monoclinic zirconia (space group P21/c), Nb–Sr defect pair (Nb_{Zr}–Sr_{Zr}), charge 0, spin 1/2, about C1 symmetry, nucleus: Zr with 7 O at 2.04 to 2.32 Å, 3.91 Å from the atom with the most spin by DD-PBE0 on HSE06 geometries (remark: this charge is never the stable one; the isotropic part lacks core polarization) -> axial ⁹¹Zr hyperfine coupling b (A∥ = a + 2b) -3.57 MHz
zircon (ZrSiO4), N–vacancy defect pair (N_{O}–V_{O}), charge 0, spin 1/2, about Cs symmetry, nucleus: Zr with 6 O at 2.07 to 2.27 Å and 1 N at 2.12 Å, 3.06 Å from the atom with the most spin by HSE06 (remark: this charge is never the stable one; the isotropic part lacks core polarization) -> axial ⁹¹Zr hyperfine coupling b (A∥ = a + 2b) -2.06 MHz
ordered Hf0.5Zr0.5O2 (space group Pc), Ga–Ta defect pair (Ga_{Hf}–Ta_{Hf}), polar orthorhombic phase, Hf and Zr in alternate (001) planes, charge -1, spin 1/2, about C1 symmetry, nucleus: Zr with 7 O at 2.08 to 2.29 Å, 3.39 Å from the atom with the most spin by PBEsol on HSE06 geometries (remark: hardly checked against measurements for such a metal; the isotropic part lacks core polarization) -> axial ⁹¹Zr hyperfine coupling b (A∥ = a + 2b) 1.14 MHz